Computed values

PBEsol ΔSCF on r2SCAN geometries run on 4H-SiC [P6₃mc], V_Si–Hᵢ center, 4H polytype, charge -3, on the Si site with 4 C at 1.88 to 1.89 Å, atom: Si with 4 C at 1.78 to 1.91 Å, 3.0 Å from the defect (remark: such values missed their lab check; the frozen core may make Si's shifts 10 to 20% too large) finished: core-level Si 2p binding-energy shift (relative to the same site in the perfect crystal) = -1.53 eV, core-level Si 2p binding-energy shift (relative to the mean over Si's sites in the perfect crystal) = -1.51 eV
CCSD(T) with measured sublimation enthalpies run on the reaction Ru(acac)2(CO)2(g) + 18 H2O(g) → Ru(s) + 12 CO2(g) + 25 H2(g), acac: acetylacetonate finished: reaction enthalpy at 298 K = 8.11 eV
r2SCAN + SOC run on Cu3Au-type InMg₃, DFT-r2SCAN optimised crystal structure finished: mean Fermi velocity = 11.8 ×10⁵ m/s
HSE06-D3(BJ)//r2SCAN+rVV10 run on otherwise clean GaAs(111)B-2×2, reaction H* → H(g) (desorption of a radical) at a surface As adatom, an adjacent As free of adsorbates, cell area 1.66 nm² (remark: not checked against measurements; the surface rearranged as it relaxed) finished: desorption energy = 1.16 eV
RPBE ΔSCF on r2SCAN+rVV10 geometries run on Ir(111), with a quarter layer of O in fcc hollows (2×2), surface Ir atom (bonded to 9 Ir, and to N of the adsorbate; 1.2 Å below the adsorbate-free surface's top heavy atom) beside intact adsorbed NH3, coverage 0.98 per nm² finished: core-level Ir 4f7/2 binding energy (from the Fermi level, calibrated to one measured line) = 60.56 eV, core-level Ir 4f7/2 binding-energy shift (relative to the substrate's own line) = -0.24 eV
scalar-relativistic LDA run on N–Ne pair (neutral atoms, isolated), energy: CM frame, scattering: classical, potential: repulsive part, state: lowest found (remark: not checked against measurements) finished: momentum-transfer cross section (at 100 eV) = 1.41 Å², momentum-transfer cross section (at 300 eV) = 0.761 Å², momentum-transfer cross section (at 1000 eV) = 0.321 Å², momentum-transfer cross section (at 3000 eV) = 0.111 Å²
rev-vdW-DF2 run on SiCl₂F on the silicon-terminated PtSi(011) surface, Miller index referred to axes b < a < c finished: shortest bond from adsorbate Si to surface Si = 2.34 Å, F-Si bond length within the adsorbate = 1.60 Å, longest Si-Cl bond length within the adsorbate = 2.06 Å
hybrid DFT (HSE06) run on diamond cubic Si [Fd-3m], interstitial vanadium atom, charge +1, spin 2, about D2d symmetry, nucleus: Si with 4 Si at 2.33 to 2.35 Å, 4.81 Å from the atom with the most spin, mean of 4 alike (remark: the ground state is unsure; the isotropic part lacks core polarization) finished: principal ²⁹Si hyperfine value (smallest in size) = -4.83 MHz, principal ²⁹Si hyperfine value (middle in size) = -4.90 MHz, principal ²⁹Si hyperfine value (largest in size) = -5.65 MHz
rev-vdW-DF2 run on reaction CH₃C(CH₂)N* + O* → CH₃C(CH)N* + OH* on the Co(0001) surface (remark: not checked against measurements) finished: reaction energy (each species adsorbed separately) = 0.30 eV
r2SCAN+rVV10 run on In adatom on suspended graphene with a double vacancy in which 4 of the edge carbons are substituted by N, at its final position after adsorption (remark: the spin state depends on the k-mesh) finished: Hirshfeld moment of In = 0.31 μB, net spin moment = 1 μB
transition-state theory with Eckart tunneling on PBE0-D3(BJ)//ωB97X-D3(BJ) run on gas-phase protolysis MoCp(CO)2(NO) + HCl → MoCl(CO)2(NO) + CpH (remark: the same calculation in ωB97M-V missed its lab check on rates) finished: log10 of the rate constant in cm³ molecule⁻¹ s⁻¹ (100 °C, high-pressure limit) = -28.2, log10 of the rate constant in cm³ molecule⁻¹ s⁻¹ (200 °C, high-pressure limit) = -25.2, log10 of the rate constant in cm³ molecule⁻¹ s⁻¹ (300 °C, high-pressure limit) = -23.2, log10 of the rate constant in cm³ molecule⁻¹ s⁻¹ (400 °C, high-pressure limit) = -21.7
transition-state theory on HSE06-D3(BJ)//r2SCAN+rVV10 run on SiO₂(101) (α-cristobalite, 4.9 Si-H/nm²), reaction SiMe3(NMe2) → SiMe3* + NMe2* (opening one of the surface's Si-O bonds; SiMe3(NMe2) = (dimethylamino)trimethylsilane), surface cell area 1.63 nm², p = 10 Pa (remark: r2SCAN+rVV10 missed its lab check on sticking probabilities; the product can fall back, so it assumes a further step that takes 1 s; with estimated vibrations) finished: log10 of the net rate per site in s⁻¹, ignoring competing reactions (150 °C) = -25.8, log10 of the net rate per site in s⁻¹, ignoring competing reactions (250 °C) = -23.9, log10 of the net rate per site in s⁻¹, ignoring competing reactions (350 °C) = -22.6, log10 of the net rate per site in s⁻¹, ignoring competing reactions (450 °C) = -21.7
r2SCAN+rVV10 run on pristine W(110), full inhibitor layer of C6H6 (bound by C6H6 → C6H5* + ½ H2), lateral cell area 1.48 nm², 2.7 molecules per square nanometre finished: diameter of the widest opening once the most weakly held molecule is removed = 5.2 Å, fraction of the surface covered by the molecules' van der Waals spheres = 0.86, diameter of the widest opening = 1.7 Å, mean height of the molecules' top atoms above the surface = 2.9 Å
hybrid DFT (HSE06) run on ZnGaInO₄ [P2/m], W_In–V_In center, Ga and Zn ordered in rows, charge +2, spin 1, on the In site with 6 O at a mean 2.19 Å and the In site with 6 O at a mean 2.19 Å, about C2 symmetry, nucleus: O with 2 Ga at 1.87 to 2.20 Å and 2 Zn at 1.97 Å, 2.94 Å from the atom with the most spin, mean of 2 alike (remark: the sign means little, as η is near 1) finished: quadrupole coupling eQVzz/h of ¹⁷O = 2.52 MHz, field-gradient asymmetry η = 0.99
DFT (r2SCAN) run on amorphous indium-gallium oxide (1:1 In:Ga), In atom (neighbours O at 2.09, 2.10, 2.11, 2.28 and 2.36 Å; nearest metal Ga at 2.81 Å; 2.66 Å from the defect) at interstitial H (charge +1; as a hydroxyl; nearest metals In at 2.7 Å, In at 2.7 Å, Ga at 2.8 Å, In at 2.8 Å and In at 2.9 Å) (remark: not checked against measurements; a learned potential made the glass; includes a lasting rearrangement of the glass; without the cell's charged background, about 0.2 eV higher per unit of positive charge; with the core hole its sign may differ) finished: initial-state In 1s binding-energy shift (relative to its element's mean in the defect-free film) = 0.44 eV, initial-state In 1s binding-energy shift (relative to the same atom without the defect) = 0.47 eV
hybrid DFT (HSE06) run on Ge dangling bond back-bonded to three Ge atoms near the HfO₂/Ge(001) interface, 0.7 Å into the Ge from interface 2, the lower (001) face of Ge against HfO2, total charge 0, reaction: Ge• + H2 → Ge-H + H (remark: one path at one site in one model; the released atom ends up bonded, not free; an end point may not be fully relaxed; may include a change elsewhere in the stack; more than one step, with one saddle converged; not checked against measurements) finished: energy of the transition state relative to the neutral dangling bond alone and H2 in the gas = 1.27 eV
hybrid DFT (HSE06) run on sinoite (Si₂ON₂), Bi_Si center finished: distance from the Bi atom to its nearest neighbour, N (charge -3) = 2.19 Å, displacement of the Bi atom from the lattice site (charge -3) = 1.50 Å, distance from the Bi atom to its nearest neighbour, O (charge -4) = 2.48 Å, displacement of the Bi atom from the lattice site (charge -4) = 1.49 Å
PBEsol + defect scattering theory run on Ru₂Si [Pnma], Cl_Si center (remark: not checked against measurements) finished: residual resistivity in the dilute limit (averaged over directions) = 18.1 μΩ cm per at.%
r2SCAN+rVV10 in VASP run on iPrOH adsorbed on bare Ge(100), with buckled dimers (p(2×2)), coverage 0.78 per nm², intact (remark: this method missed its lab check) finished: adsorption energy (negative if bound) = -1.07 eV
DFT (r2SCAN) run on rutile GeO2 [P42/mnm], As on Ge's site next to a vacancy of Ge, in its lowest form at each charge (remark: not checked against measurements) finished: relaxation volume (charge -3, Fermi level at the valence band top) = 6.4 Å³, relaxation volume (charge -3, Fermi level at the conduction band bottom) = -18.3 Å³, slope of the formation energy with tensile biaxial strain in the (001) plane (charge -3, Fermi level at the valence band top) = -189 meV/%, slope of the formation energy with tensile strain under uniaxial stress along [100] (charge -3, Fermi level at the valence band top) = -50 meV/%
DFT (r2SCAN) run on V_O near the a-HfO₂/a-In₃GaZn₂O₈ interface, 1.4 Å into the amorphous HfO2 from interface 2, total charge +2, reaction: H in the O vacancy + H on a nearby anion → the vacancy + H2 (remark: one path at one site in one model; the H2 is bound to the site; an end point may not be fully relaxed; may include a change elsewhere in the stack; not checked against measurements) finished: reverse barrier = 0.36 eV
DFT (r2SCAN) run on AlRu [Pm-3m], sulfur trapped by the aluminum vacancy, S adjacent to 8 Ru and 6 Al finished: vibrational energy ħω of S in the fixed host (lowest of three modes) = 26 meV, vibrational energy ħω of S in the fixed host (middle of three modes) = 26 meV, vibrational energy ħω of S in the fixed host (highest of three modes) = 26 meV
optB88-vdW//rev-vdW-DF2 run on reaction MoO2(CH3C(O)CHC(CH2)O)(acac)* → MoO2(acac)* + CH3C(O)CHC(CH2)O* on Mo(321), acac: acetylacetonate (remark: this method puts whole depositions too far uphill) finished: reaction energy (each species adsorbed separately) = -1.01 eV
r2SCAN + T-matrix and Boltzmann transport run on C [Fd-3m], Znᵢ center, uncharged defects, concentration 1×10^20 cm^-3 (remark: this method missed its lab check) finished: lattice thermal conductivity at 300 K (with only the defect's force-constant change, as if it had no mass) = 636 W/(m K)
r2SCAN ΔSCF on r2SCAN+rVV10 geometries run on gaseous 2,4-dimethyl-1,3-pentadiene (Hdmpd), C atom (bonded to H and 2 C), molecule in vacuo finished: core-level C 1s binding energy (from the vacuum level, calibrated to one measured line) = 289.78 eV, core-level C 1s binding-energy shift (relative to C bonded to 4 H in gaseous CH4) = -1.06 eV, initial-state part of the C 1s shift (relative to C bonded to 4 H in gaseous CH4) = 0.32 eV, final-state (screening) part of the C 1s shift (relative to C bonded to 4 H in gaseous CH4) = -1.38 eV
DFT (r2SCAN) run on amorphous multicomponent oxide with In, Ga and Zn cations in a mole ratio of 1:3:2, Zn atom (neighbours O at 2.01, 2.04, 2.05, 2.19 and 2.33 Å; nearest metal Zn at 2.93 Å; 2.93 Å from the defect) at interstitial H (charge +1; as a hydroxyl; nearest metals Ga at 2.4 Å, Zn at 2.5 Å, Zn at 2.8 Å, Zn at 2.9 Å and Zn at 2.9 Å) (remark: such values missed their lab check; a learned potential made the glass) finished: quadrupole coupling C_Q of ⁶⁷Zn = 26.3 MHz, field-gradient asymmetry η = 0.62
LAK on r2SCAN geometries run on amorphous Ga₂O₃ (a-Ga₂O₃), Ga atom (bonded to 4 O; to 5 O without the defect; 2.91 Å from the defect) at interstitial H (charge -1; as H on metal; nearest metals Ga at 1.5 Å, Ga at 2.9 Å, Ga at 2.9 Å, Ga at 3.0 Å and Ga at 3.0 Å) (remark: such values missed their lab check; a learned potential made the glass; usually not the lowest form at this charge; includes a lasting rearrangement of the glass) finished: quadrupole coupling C_Q of ⁷¹Ga = -23.7 MHz
HSE06-D3(BJ)//r2SCAN+rVV10 run on fluorinated (110) surface of rutile SnO₂ bearing 9.3 F atoms per nm², reaction Sn* + 4 F* + CH3OH(g) → Sn vacancy + SnF3(OCH3)(g) + HF(g) at a top Sn atom (originally bonded to 5 O and 1 F), cell area 1.29 nm² (remark: r2SCAN+rVV10 missed its lab check on which materials etch; sensitive to the slab's thickness) finished: overall reaction energy per atom removed = 5.93 eV
DFT (r2SCAN) run on an extra Na atom in amorphous silicon oxycarbide with 9% C and no H, charge +1, mean over cells (remark: not checked against measurements; the glass is a bond-switching model) finished: barrier to migrate 10 Å from its lowest site = 0.60 eV
binary-encounter-Bethe (BEB) theory on Hartree-Fock orbitals with an ωB97M-V threshold run on gaseous O2CH, name: the neutral radical of the formato ligand (remark: not checked against measurements; its ionization threshold is unsure) finished: total electron-impact ionization cross section at 100 eV = 4.33 Å², total electron-impact ionization cross section at 200 eV = 3.81 Å², total electron-impact ionization cross section at 500 eV = 2.42 Å², total electron-impact ionization cross section at 1000 eV = 1.52 Å²
RPBE on r2SCAN+rVV10 geometries run on Ni adatom on suspended graphene with a double vacancy in which 4 of the edge carbons are substituted by N (remark: the same calculation in r2SCAN+rVV10 missed its lab check) finished: binding energy (at its deepest site, against the free atom, positive if bound) = 6.74 eV, energy relative to an adatom on the pristine sheet (at its deepest site) = -5.98 eV
transition-state theory on optB88-vdW//r2SCAN+rVV10 run on β-Si₃N₄(0001) slab carrying 6.0 OH and 6.0 NH surface groups per nm², reaction O-H* + HfCp(NMe2)3 → O-Hf(NMe2)3* + CpH (HfCp(NMe2)3 = (cyclopentadienyl)tris(dimethylamido)hafnium), surface cell area 1.50 nm², p = 10 Pa (remark: r2SCAN+rVV10 missed its lab check on sticking probabilities; an approximate top, which may be no true saddle; the slab has a lower form; with estimated vibrations) finished: log10 of the net rate per site in s⁻¹, ignoring competing reactions (150 °C) = -5.4, log10 of the net rate per site in s⁻¹, ignoring competing reactions (250 °C) = -5.2, log10 of the net rate per site in s⁻¹, ignoring competing reactions (350 °C) = -5.0, log10 of the net rate per site in s⁻¹, ignoring competing reactions (450 °C) = -4.9